DD-PBE0 on HSE06 geometries predicts that a titanium–arsenic defect pair (TiSi–AsSi) in 4H-SiC (4H polytype, charge 0, spin 1/2, on the hexagonal site of Si and the quasi-cubic site of Si, about Cs symmetry, nucleus: Si with 4 C at 1.85 to 1.91 Å, 2.96 Å from the atom with the most spin, mean of 2 alike) has a Voronoi spin population of the atom of 0.008 electrons.
DFT-r2SCAN predicts that an O atom (bonded to 3 In and 1 Ga; 2.34 Å from the defect) at interstitial H (charge -1; as H on metal; nearest metals In at 1.8 Å, In at 1.9 Å, In at 2.7 Å, In at 3.0 Å and Zn at 3.2 Å) in a-In–Ga–Zn–O with cation ratio In:Ga:Zn = 3:2:1 (remark: not checked against measurements; a learned potential made the glass; usually not the lowest form at this charge; without the cell's charged background, about 0.2 eV higher per unit of positive charge; with the core hole its sign may differ) has a ΔEB(O 1s, initial state) with respect to the pristine-film O average of -0.31 eV and a defect-induced initial-state shift in the O 1s binding energy of the same atom of -0.24 eV.
r2SCAN with semicore states predicts that an O atom (bonded to 3 Ga at 1.78 to 1.92 Å) in amorphous Ga2O3 (defect-free, quenched sample 5) (remark: such values missed their lab check; a learned potential made the glass) has a C_Q (e²qQ/h) of ¹⁷O of 5.33 MHz.
harmonic transition-state theory on r2SCAN+rVV10//rev-vdW-DF2 gives SiH3N(CH3)2* → N(CH3)2* + SiH3* on HfSi(210) (Si-term., b < c < a) (remark: the same calculation in rev-vdW-DF2 missed its lab check on barriers) a log10 of the rate constant of the forward reaction in s⁻¹ at 200 °C of 6.7, a log10 of the rate constant of the forward reaction in s⁻¹ at 300 °C of 7.8, a log10 of the rate constant of the forward reaction in s⁻¹ at 400 °C of 8.6, a log10 kb (s⁻¹ per site, unit coverages) at 300 °C of 7.6 and a log10 of the reactive sticking probability at 300 °C of 0.0.
optB88-vdW//rev-vdW-DF2 predicts that Rh(CH2CHCH2)2* dissociation to Rh(CH2CHCH2)(CH2CHCH)* + H* at the (100) surface of rhodium (remark: this method puts whole depositions too far uphill) has a reaction energy at infinite separation of the adsorbed species of -0.21 eV.
r2SCAN+rVV10 predicts that Pmn21-HfO2 (polar orthorhombic) as a freestanding (010) slab 6 cation layers thick (Miller indices referred to a 3.4 × 5.1 × 3.8 Å cell, 1 H2O adsorbed per 26 Å² surface cell on each side) (remark: not checked against measurements) has an interlayer relaxation between cation layers 1 and 2 relative to the bulk (numbered from the surface, averaged over both faces) of 0.9 %, an interlayer relaxation between cation layers 2 and 3 relative to the bulk (numbered from the surface, averaged over both faces) of -0.1 % and an interlayer relaxation between cation layers 3 and 4 relative to the bulk (numbered from the surface, averaged over both faces) of 0.1 %.
DFT-r2SCAN predicts that Li migration by the vacancy mechanism in Ni2Al3 (space group P-3m1) (on Ni's site, paired with a vacancy of Ni) (remark: this method missed its lab check; the whole cell distorts, so it may depend on the cell's size) has a diffusion activation energy at constant vacancy concentration of 2.61 eV.
rev-vdW-DF2//r2SCAN+rVV10 predicts that the reaction Te (adatom) + Sb (top layer) → Te (top layer) + Sb (adatom) (an adatom's exchange into the top layer) on clean (110) face of GaSb (surface cell area 1.58 nm²) (remark: not checked against measurements) has an activation energy of 0.66 eV and a reverse barrier height Eb,rev of 0.99 eV.
PBEsol on rescaled r2SCAN geometries predicts that an added helium atom in amorphous Ru50Ta50 (single cell, bottleneck of the minimum-barrier percolating pathway, d(Ta) = 1.97, 2.08, 2.09, 2.52 Å, no zero-point correction) (remark: not checked against measurements; a site's energy may be too low, if the glass itself settled; for H in metallic glasses such barriers are mostly above the measured ones; a learned potential made the glass) has an activation energy of the diffusion coefficient of 1.06 eV.
DFT-r2SCAN gives an In atom (neighbours O at 1.98, 2.05 and 2.06 Å; nearest metal Ga at 3.29 Å; 2.38 Å from the defect) at an O vacancy (charge +2; the missing O was bonded to 2 In and 2 Zn; nearest metals In at 2.4 Å, In at 2.4 Å, Zn at 2.6 Å, Zn at 3.4 Å and Zn at 3.5 Å) in a-In–Ga–Zn–O with cation ratio In:Ga:Zn = 2:1:3 (remark: not checked against measurements; a learned potential made the glass; without the cell's charged background, about 0.2 eV higher per unit of positive charge; with the core hole its sign may differ) a ΔEB(In 1s, initial state) with respect to the pristine-film In average of 1.46 eV and a defect-induced initial-state shift in the In 1s binding energy of the same atom of 1.19 eV.
LAK on r2SCAN geometries predicts that a Zn atom (bonded to 4 O; 2.58 Å from the defect) at interstitial H (charge +1; as a hydroxyl; nearest metals Zn at 2.4 Å, Zn at 2.4 Å, Zn at 2.5 Å, Zn at 2.6 Å and Zn at 2.7 Å) in amorphous In-Zn oxide (In:Zn = 1:5) (remark: such values missed their lab check; a learned potential made the glass; includes a lasting rearrangement of the glass) has a nuclear quadrupole coupling constant C_Q of ⁶⁷Zn of 19.5 MHz.
HSE06 on r2SCAN geometries gives the recoil ejection of Br from the surface of initially bare Ge(100), with buckled dimers (p(2×2)), then modified (added Br: 1.6 per nm²) (kick along the outward normal to the Br atom, which has 1 Br-Ge bond to the surface and is outermost, 1.28 nm² cell at 0 K) (remark: the same calculation in r2SCAN missed its lab check on differences between elements' cohesive energies) an energy to remove a neutral Br atom to infinity without relaxation of 3.23 eV.
HSE06 ΔSCF on r2SCAN geometries gives a Ga atom (with a share of the trapped electrons; neighbours O at 1.89, 1.90 and 2.00 Å; nearest metal Ga at 2.65 Å; 1.51 Å from the defect) at an O vacancy (charge 0; the missing O was bonded to 2 Ga and 2 Zn; nearest metals Ga at 1.5 Å, Ga at 1.6 Å, Zn at 2.5 Å, Zn at 2.8 Å and Zn at 3.3 Å) in a-In–Ga–Zn–O with cation ratio In:Ga:Zn = 1:1:4 (remark: not checked against measurements; a learned potential made the glass; includes a lasting rearrangement of the glass) a ΔBE(Ga 2p) relative to the Ga mean in the defect-free film of -0.54 eV.
LAK on r2SCAN geometries gives an O atom (bonded to 4 In; 3.43 Å from the defect) at an O vacancy with one H 3.8 Å away (charge -1; as H on metal; the missing O was bonded to 3 In; the metals nearest to the vacant site are In at 1.8 Å, In at 1.9 Å, In at 2.2 Å, In at 3.5 Å and In at 3.5 Å) in amorphous In2O3 (a-In2O3) (remark: such values missed their lab check; a learned potential made the glass; it may ionize in a larger cell; metals trap two of the electrons, and in HSE06 such forms are almost never as stable as charge +1) a C_Q (e²qQ/h) of ¹⁷O of 1.88 MHz.
rev-vdW-DF2 predicts that substitutional Si on the Ge site in a freestanding puckered GeS monolayer (remark: its spin or shape changed in this method; such values missed their lab check) has a (2+/+) charge transition level above the VBM of -0.28 eV, a (2+/+) charge transition level below the CBM of 1.93 eV and a CTL (+2/+1) w.r.t. vacuum of -5.44 eV.
LAK on r2SCAN geometries gives a Ga atom (bonded to 4 O; 3.98 Å from the defect) (the lower in coupling of 2 such) at an O vacancy (charge 0; the missing O was bonded to 1 In and 2 Ga; nearest metals Ga at 1.5 Å, Ga at 1.7 Å, In at 2.3 Å, In at 3.5 Å and In at 3.6 Å) in amorphous In-Ga mixed oxide with a molar In-to-Ga ratio of 1:1 (remark: such values missed their lab check; a learned potential made the glass) a ⁷¹Ga C_Q of -25.2 MHz.
DFT-PBEsol gives the band of the symmetric C-H stretch of CH3 bonded to three Mo (one mode per cell) at the reacting site after the step AlMe3 → AlMe2* + Me* on pristine Mo(110) slab (1.1 nm² supercell) (remark: the product may have lower forms) an average length of the stretching bonds of 1.136 Å.
transition-state theory with Eckart tunneling on CCSD(T)//ωB97X-D3(BJ) gives the oxidative addition MoCl4(g) + GeH4(g) → MoH(GeH3)Cl4(g) (remark: the same calculation in ωB97M-V missed its lab check on rates; part of the path wasn't followed, so the barrier may be higher; needs a change of spin, so may be far slower; may be far slower at low pressure; a path in another spin may be far faster; its basis overbinds saddles with such heavy atoms, so the barrier is probably too low) a decadic logarithm of the infinite-pressure rate coefficient in cm³ s⁻¹ molecule⁻¹ for the singlet route at 100 °C of -29.4, a decadic logarithm of the infinite-pressure rate coefficient in cm³ s⁻¹ molecule⁻¹ for the singlet route at 200 °C of -26.0, a decadic logarithm of the infinite-pressure rate coefficient in cm³ s⁻¹ molecule⁻¹ for the singlet route at 300 °C of -23.8 and a decadic logarithm of the infinite-pressure rate coefficient in cm³ s⁻¹ molecule⁻¹ for the singlet route at 400 °C of -22.2.
DLPNO-CCSD(T)/CBS//B3LYP-D4 plus ωB97M-V/SMD solvation predicts that the aqueous reaction with reactants S(O)2(OH)(OOH) and Si(OH)3(GeH3) and products H2SO4 and Si(OH)3(OGeH3) (solutes in molecular (undissociated) form, 1 M in pure water, implicit solvation only) (remark: checked against only a few measurements) has a ΔrG(25 °C) of -497.0 kJ mol⁻¹.
DFT-r2SCAN predicts that interstitial H near the interface of SiO2 with Al0.25Ga0.75N of either polarity (4.8 Å into Al0.25Ga0.75N from interface 2, N face (000-1) of Al0.25Ga0.75N against SiO2, bonded to 1 N at charge +1 and to 3 Al at charge -1) (remark: one site in one model; one charge is only metastable; the same calculation in HSE06 missed its lab check) has a (+1/0) charge transition level above the VBM of Al0.25Ga0.75N of 3.09 eV.
harmonic transition-state theory on r2SCAN+rVV10//rev-vdW-DF2 predicts that the dissociation of adsorbed CH3C(C)CH2 into adsorbed CH3C(C)CH and H on the Al/Ru-terminated RuAl(110) surface (remark: the same calculation in rev-vdW-DF2 missed its lab check on barriers; the slab's lower magnetic state isn't used) has a log10 of the rate constant of the forward reaction in s⁻¹ at 200 °C of 8.2, a log10 of the rate constant of the forward reaction in s⁻¹ at 300 °C of 9.0, a log10 of the rate constant of the forward reaction in s⁻¹ at 400 °C of 9.5 and a log10 kb (s⁻¹ per site, unit coverages) at 300 °C of 6.5.
transition-state theory on HSE06-D3(BJ)//r2SCAN+rVV10 gives the etch step (*Ge)2SiCl2 → the surface without it + SiCl2(g) (SiCl2 leaving; once the site has reacted with 1 HCl) on Si0.5Ge0.5(100)-2×1 with one Cl saturating the dangling bond of each dimer atom (at the Si that starts bonded to Cl at 2.05, Cl at 2.07, Ge at 2.40 and Ge at 2.41 Å, whose 2.41 Å bond breaks, whose 2.40 Å bond breaks, 1.22 nm² cell) (remark: r2SCAN+rVV10 missed its lab check on barriers; includes the strain of a crowded layer; one random arrangement of the alloy; the products lie above the transition state; the saddle may be that of another motion) a log (base 10) of the elementary rate constant for barrier crossing, in 1/s, at a temperature of 25 °C of -18.7, a log (base 10) of the elementary rate constant for barrier crossing, in 1/s, at a temperature of 250 °C of -4.7 and a log (base 10) of the elementary rate constant for barrier crossing, in 1/s, at a temperature of 600 °C of 2.8.
PBEsol ΔSCF on r2SCAN+rVV10 geometries gives an N atom (in a molecule with no bond to the surface; bonded to H and 2 C; accepting an H bond from O) of intact adsorbed HNEt2 on amorphous SiO2 with 4.1 OH per nm² (coverage 0.69 per nm²) (remark: not checked against measurements; one small patch, and a learned potential made the glass; the surface is metastable, as it has a lower form; at best metastable, as a reacted form is lower) a core-level N 1s binding-energy shift (relative to N bonded to H and 2 C in gaseous HNEt2) of 0.61 eV.
DD-PBE0 on HSE06 geometries predicts that a zirconium–calcium defect pair (ZrAl–CaAl) in α-Al2O3 (charge -1, spin 1/2, about C3 symmetry, nucleus: O with 3 Al at 1.82 to 1.97 Å and 1 Zr at 2.08 Å, 2.08 Å from the atom with the most spin, mean of 3 alike) has a ¹⁷O isotropic hyperfine coupling constant of 0.56 MHz, a ¹⁷O anisotropic hfi parameter (A∥ − a)/2 of -2.91 MHz and a Voronoi spin population of the atom of 0.037 electrons.